Simulation summary

With r²SCAN ΔSCF on r²SCAN+rVV10 geometries, we obtain for a surface Cu atom (bonded to H and 9 Cu; level with the adsorbate-free surface's top heavy atom; one of 6 alike) beside the adsorbed product of the step SiH3* → SiH2* + H* (earlier: SiH4 dissociates at its bond to H) on uncovered (111) face of copper (at a coverage of 1.14/nm²) (remark: its lab check passed, but had no case like this; the product may have lower forms) a Cu 2p3/2 binding energy (referenced to the Fermi level, calibrated to one measured line) of 932.66 eV, a Cu 2p3/2 CLS relative to the substrate component of -0.14 eV, an initial-state part of BE(Cu 2p3/2) − BE(substrate Cu 2p3/2) of -0.21 eV and a final-state contribution to the Cu 2p3/2 core-level shift relative to the substrate peak of 0.07 eV.
Calculations on a H-on-S substitution in cubic ZnS with hybrid DFT (HSE06) (remark: the host's gap may be too narrow; this method missed its lab check) yield a trap level Et − Ev (+/−) of 2.55 eV and a trap depth Ec − Et (+/−) of 0.82 eV.
Calculations on oxygen vacancy (V_O) in amorphous indium zinc oxide with In:Zn = 1:2 (averaged over sites) with HSE06 (relaxed in HSE06) (remark: a learned potential made the glass; not checked against measurements; the RPA puts such levels lower in energy; leaves out sites that trap nothing, so probably too deep for the whole film; some of its traps are shallow in r2SCAN, and may ionise in a larger cell) yield a trap depth Ec − Et (2+/0) of -0.28 eV.
Calculations on gaseous La(vinyl)Cl2 (name: dichloro(vinyl)lanthanum) with binary-encounter-Bethe (BEB) theory on G0W0 levels//ωB97X-D3(BJ) (remark: not checked against measurements) yield a total electron-impact ionization cross section at 70 eV of 18.0 Å², a total electron-impact ionization cross section at 100 eV of 17.1 Å², a total electron-impact ionization cross section at 200 eV of 13.1 Å², a total electron-impact ionization cross section at 500 eV of 7.47 Å² and a total electron-impact ionization cross section at 1000 eV of 4.47 Å².
With r²SCAN+rVV10, we obtain for the reaction Si-CH3 + HBr → Si-Br + CH4 of one molecule with one Si-CH3 bond in Si30C10O55H30 model of organosilicate glass (SiCOH) with a methyl-to-silicon ratio of 1:3 (reactant complex at a single typical site: bond length 1.83 Å, Si under attack with 3 O and 1 C neighbors, departing C with 3 H and 1 Si neighbors at 110°, 111° and 111° to the bond) (remark: the glass is a bond-switching model) a distance of the departing carbon atom from the attacked silicon atom of 1.83 Å, a distance of the molecule's bromine atom from the attacked silicon atom of 4.09 Å, an interatomic distance between the reacting molecule's Br and the migrating H of 1.46 Å and a C(leaving)–H(transferred) distance of 3.00 Å.
With HISS, we obtain for Si on Al's site near the interface of amorphous Al2O3 on amorphous SiO2 (4.9 Å into the amorphous Al2O3 from interface 2, at a site bonded to 5 O, Fermi level at the VBM of amorphous Al2O3, against Si and fcc Al) (remark: one site in one model; a hybrid's energy for a metal is a doubtful reference; not checked against measurements) a formation energy for a defect charge of +3 of -3.73 eV and a formation energy for a defect charge of +2 of -2.63 eV.
Calculations on Re on Ga's site in wurtzite GaN (P63mc) (charge +2, 2 unpaired electrons, no free-carrier scattering, averaged over directions) with r²SCAN + T-matrix and Boltzmann transport (remark: this method missed its lab check on dopants that give free carriers; the defect's scattering is probably a little low; leaves out scattering by the defect's spin or reorientation) yield a κph (T = 300 K, n_def = 1 × 10¹⁷ cm⁻³) of 240 W/(m K), a lattice thermal conductivity at 300 K for a defect concentration of 1 × 10¹⁸ cm⁻³ of 232 W/(m K), a κ_lat(300 K) at a defect concentration of 1×10¹⁹ cm⁻³ of 186 W/(m K), a lattice thermal conductivity (LTC) with 1 × 10^20 defects/cm^3 at T = 300 K of 89.7 W/(m K) and a κL at 300 K with 1 × 10²¹ defects/cm³ of 30.5 W/(m K).
With r²SCAN+rVV10, we obtain for the etch step (*Ge)2(*GeI)GeI + H2O(g) → (*Ge)2GeI(OH) + *GeHI (H2O breaking the Ge-Ge dimer bond) on Ge(100)-(2×1), with one I on each dimer atom (1.28 nm² cell) a ΔZPE of activation from the adsorbed state of -0.11 eV, a ΔZPE of the transition state relative to the separated reactants of -0.06 eV, a zero-point energy contribution to the adsorption energy prior to reaction of 0.05 eV and a zero-point energy correction to the reaction energy, from separated reactants to product of -0.01 eV.
Calculations on aqueous etching of the Si-P bond in a SiF3-PH2 cluster modelling P-doped silicon by anionic HF2⁻ (explicit solvation by 3 further H2O, 1 mol dm⁻³ etchant, associative mechanism as an alternative to the lowest route found) with ωB97M-V/SMD//B3LYP-D4 (remark: this method missed its lab check; rough, as a constrained structure stands in for a saddle) yield a ΔG‡(25 °C, largest rise from reactants or any earlier minimum) of 51.5 kJ/mol.
Calculations on an ordered monolayer of the carboxylic acid C13H26O2 (R-COOH → RCOO* + H*, R = dodecyl, H* on a surface anion) on bare tetragonal SrTiO3(001), SrO-ended with r²SCAN+rVV10 on rev-vdW-DF2 geometries (remark: not checked against measurements; a small difference, which magnifies errors; at one density or more, includes a rearrangement of the surface) yield a reaction energy ΔEr per molecule inserted into the monolayer (from 3.30 to 4.95 molecules/nm², negative if downhill) of -2.6 eV.
With harmonic transition-state theory on RPBE//rev-vdW-DF2, we obtain for CpRu(CO)2Et* → CpRu(CO)2(CHCH3)* + H* on Ru(0001) with 7.5 CO per nm² preadsorbed (simulation cell of 1.59 nm² in the surface plane) (remark: may be too fast, as any rise to the separated fragments isn't counted) a log10 of the probability of reaction per impinging gas molecule at 300 °C, provided the layer does not block it of -24.8.
With DFT (PBEsol), we obtain for the band of the skeletal bend at N bonded to two C and Hf (mixed with the antisymmetric Hf-N stretch of N bonded to two C and Hf; rock of CH3 bonded to N; one mode per cell) at the reacting site after the step O-H* + Hf(NMe2)4 → O-Hf(NMe2)3* + HNMe2 on MgO(111) surface carrying 13.1 bridging OH groups per nm² (lateral cell size 0.9 nm²) (remark: not checked against measurements; the product may have lower forms) an IR intensity per cell with the field normal to the surface of 19 km/mol.
With HISS, we obtain for a Si self-interstitial neighboring a Ge substitutional in Si (spin state with total moment 1 μB for defect charge +1 and 0 μB for defect charge 0, metastable form of the defect at charge +1) (remark: it has rearranged away from the named sites; one charge is never the lowest (negative U)) a mass-weighted displacement ΔQ between charge states +1 and 0 of 4.38 amu^½ Å and a maximum atomic displacement between charge states +1 and 0 of 0.57 Å.
With optB88-vdW//rev-vdW-DF2, we obtain for dissociation of adsorbed Rh(cyclo[CCH2CH2CHCHCH2CH2CH]) into Rh* and cyclo[CCH2CH2CHCHCH2CH2CH]* on Rh(100) (remark: the same calculation in rev-vdW-DF2 missed its lab check) an energy barrier for the surface reaction from the adsorbed initial state of 1.10 eV.
With hybrid DFT (HSE06), we obtain for a Ca-on-Al substitution neighboring a C-on-O substitution in α-Al2O3 (No. 167) (charge -1, spin 1, about C1 symmetry, nucleus: O with 3 Al at 1.81 to 1.98 Å and 1 Ca at 2.27 Å, 2.71 Å from the atom with the most spin) a smallest-magnitude principal value of the ¹⁷O hyperfine tensor of -8.32 MHz, a principal component of A(¹⁷O) with the second-largest magnitude of -8.35 MHz, a ¹⁷O principal hyperfine coupling constant (largest in magnitude) of -21.1 MHz and a core spin-polarisation contribution to A_iso(¹⁷O) of 3.07 MHz.
With DFT (r2SCAN), we obtain for a Ga atom (bonded to 4 O; to 5 O without the defect; 3.85 Å from the defect) at an O vacancy (charge +2; the missing O was bonded to 2 In and 2 Zn; nearest metals In at 2.0 Å, In at 2.2 Å, Zn at 2.6 Å, Zn at 2.9 Å and Zn at 3.1 Å) in non-crystalline In–Ga–Zn oxide with [In]:[Ga]:[Zn] = 3:1:1 (remark: such values missed their lab check; a learned potential made the glass; includes a lasting rearrangement of the glass) a gallium-71 quadrupolar coupling C_Q of -30.1 MHz and a quadrupolar asymmetry parameter ηQ of 0.77.
With r²SCAN+rVV10, we obtain for the reaction N-H* + Si3H8 → N-SiH2(SiH3)* + SiH4 (first ligand exchange) on β-Si3N4(0001) with 6.0 NH2 and 6.0 NH per nm² (1.50 nm² cell) (remark: the saddle covers only part of the step) an outward dipole change Δμ per cell (TS − initial surface) of -0.80 e Å, a Hirshfeld (stockholder) charge of the reacting N atom in the transition structure of -0.22 e and a Hirshfeld (stockholder) charge of the reacting H atom in the transition structure of 0.03 e.
Calculations on an N vacancy near the interface of SiO2 on GaN(1-100) (6.2 Å into the GaN from interface 1, at a site bonded to 4 Ga) with DFT (r2SCAN) (remark: one site in one model; the same calculation in HSE06 missed its lab check) yield an Et − Ev (+1/0), GaN of 2.27 eV.
With optB88-vdW//rev-vdW-DF2, we obtain for the reaction Ir(EtCp)(chd)* → Ir(cyclo[CH2CHCHCHCHCH])(EtCp)* + H* on Ir(211) precovered with 1.6 (EtCp) per nm² (1.82 nm² cell, chd: 1,3-cyclohexadiene) (remark: the same calculation in rev-vdW-DF2 missed its lab check on clean surfaces' barriers; an adsorbate's ring lies on the surface, and has nearly left its metal) an energy barrier for the surface reaction from the adsorbed initial state of 0.47 eV.
Calculations on Eu-doped monoclinic HfO2 (P21/c) with Eu on 18.8% of cation sites and charge-compensating vacancies on 4.69% of O sites (zero stress, one Hf26Eu6O61 special quasirandom structure (SQS)) with r²SCAN+rVV10 (remark: not checked against measurements) yield a smallest of the three pseudocubic lattice parameters of 5.191 Å, an intermediate pseudocubic lattice parameter of 5.212 Å and a max(apc, bpc, cpc) of 5.328 Å.
With LDA + Landauer transport, we obtain for the junction of (110)-oriented bcc V with (111)-oriented fcc Ir (layers bottom-up, 15:14 surface cells, max. strain 1.8%, close-packed directions parallel) (remark: the same calculation in r2SCAN missed its lab check; an idealized interface; its magnetic state is unsure) an areal resistance of 0.683 fΩ m², an electron reflection coefficient R (mean), bottom V side incidence of 60.9 %, a mean electron reflectivity seen from the upper Ir of 54.9 % and an area-normalized Landauer conductance of 0.8470 ×10¹⁵ S/m².
With RPBE, we obtain for Cl diffusion along the Σ5 (001) twist grain boundary in bcc Mo (remark: the same calculation in r2SCAN missed its lab check) a Q along [310] (formation + migration) of 1.30 eV, a Q along [-130] (formation + migration) of 1.30 eV, an activation energy in the easiest direction minus the bulk value of -1.70 eV and an activation energy in the easiest direction minus the bulk value, plus the segregation energy of -3.49 eV.
With r²SCAN-D4//ωB97X-D3(BJ), we obtain for gas-phase ligand exchange between MoO2I2 and BCl3 to form MoO2ClI and BCl2I (remark: not checked against measurements) a ΔH of reaction at 298 K of 27.6 kJ/mol.
With RPBE, we obtain for Zr_1 on Zn(0001) (remark: the same calculation in r2SCAN+rVV10 missed its lab check on metal adatoms) an adatom binding energy relative to the free atom (negative = bound) of -3.633 eV.